Computed values

* OsSi (osmium monosilicide) [Pm3̄m, No. 221], free-standing 0.76 nm thick (111) film, 9 atomic layers, Si-terminated on both sides, T = 300 K, transport along [101̄]: r2SCAN (remark: not checked against measurements) ballistic conductance per width (Fermi level shifted by -0.2 eV) 7.13 G₀/nm, ballistic conductance per width (Fermi level shifted by -0.1 eV) 6.10 G₀/nm, ballistic conductance per width (Fermi level shifted by +0.1 eV) 5.93 G₀/nm, ballistic conductance per width (Fermi level shifted by +0.2 eV) 4.39 G₀/nm
* W (tungsten) [Im3̄m, No. 229], free-standing 1.12 nm thick (110) film, 5-atomic-layer slab, ordered O adsorption on the top side at a coverage of 7 × 10¹⁴ atoms/cm², conduction along [001] at 300 K: PBEsol on rescaled r2SCAN geometries (remark: not checked against measurements) ballistic conductance per width 12.0 G₀/nm, ballistic conductance per cross-sectional area 0.831 ×10¹⁵ S/m², ratio to the bulk's ballistic conductance per area 0.840, ratio to the bulk's conductivity (at the same constant relaxation time) 0.590, ratio to the clean film's ballistic conductance (along the same crystal direction) 0.648
* TaC (tantalum carbide) [Fm3̄m, No. 225], free-standing 2.97 nm thick (111) film, 23 atomic layers, Ta-terminated on both sides, T = 300 K, transport along [12̄1]: PBEsol + non-self-consistent spin-orbit coupling on rescaled r2SCAN geometries (remark: not checked against measurements) ballistic conductance per width 21.3 G₀/nm, ballistic conductance per cross-sectional area 0.558 ×10¹⁵ S/m², ratio to the bulk's ballistic conductance per area 0.502, ratio to the bulk's conductivity (at the same constant relaxation time) 0.321
* AuAl₂ (purple plague) [Fm3̄m, No. 225], free-standing 2.97 nm thick (110) film, 14-monolayer film, J ∥ [11̄0], 300 K: PBEsol on rescaled r2SCAN geometries (remark: not checked against measurements) ballistic conductance per width 25.4 G₀/nm, ballistic conductance per cross-sectional area 0.663 ×10¹⁵ S/m², ratio to the bulk's ballistic conductance per area 0.925, ratio to the bulk's conductivity (at the same constant relaxation time) 0.796
* TaN [Fm-3m], free-standing 2.2 nm thick (100) film, 10 atomic layers, 300 K, current along [001]: PBEsol + non-self-consistent spin-orbit coupling on rescaled r2SCAN geometries (remark: not checked against measurements) ballistic conductance per width (Fermi level shifted by -0.2 eV) 27.2 G₀/nm, ballistic conductance per width (Fermi level shifted by -0.1 eV) 27.5 G₀/nm, ballistic conductance per width (Fermi level shifted by +0.1 eV) 26.1 G₀/nm, ballistic conductance per width (Fermi level shifted by +0.2 eV) 26.0 G₀/nm
* Cu3Al [Pmmn], free-standing 0.84 nm thick (100) film, with the a axis shorter than b, 4 atomic layers, 300 K, current along [010]: PBEsol on rescaled r2SCAN geometries (remark: not checked against measurements) ballistic conductance per width (Fermi level shifted by -0.2 eV) 10.7 G₀/nm, ballistic conductance per width (Fermi level shifted by -0.1 eV) 10.1 G₀/nm, ballistic conductance per width (Fermi level shifted by +0.1 eV) 10.4 G₀/nm, ballistic conductance per width (Fermi level shifted by +0.2 eV) 10.6 G₀/nm
* Al₃Pd₂ [P3̄m1, No. 164], free-standing 0.21 nm thick (11-20) film, 1 atom thick, at 300 K, current in the [11̄00] direction: PBEsol + non-self-consistent spin-orbit coupling on rescaled r2SCAN geometries (remark: not checked against measurements) ballistic conductance per width 2.76 G₀/nm, ballistic conductance per cross-sectional area 1.02 ×10¹⁵ S/m², ratio to the bulk's ballistic conductance per area 1.80, ratio to the bulk's conductivity (at the same constant relaxation time) 1.33
* NbP [I41md], free-standing 0.67 nm thick (100) film, 4 atomic layers, with 2.6 F atoms/nm² adsorbed in an ordered layer on the top face, 300 K, current along [010]: PBEsol on rescaled r2SCAN geometries (remark: not checked against measurements) ballistic conductance per width 3.34 G₀/nm, ballistic conductance per cross-sectional area 0.389 ×10¹⁵ S/m², ratio to the bulk's ballistic conductance per area 6.04, ratio to the bulk's conductivity (at the same constant relaxation time) 3.10, ratio to the clean film's ballistic conductance (along the same crystal direction) 0.802